Calculated properties

Crystal & Symmetry & Theory & Ratio of absorption cross-section to particle volume for a small sphere suspended in water at wavelengths of 400 to 700 nm [μm²/μm³] & Ratio of absorption cross-section to particle volume for a small sphere suspended in water at wavelengths of 700 to 1350 nm [μm²/μm³] \\
\hline
CaMgCu$_2$ & #62 & r²SCAN & 28 & 2.5 \\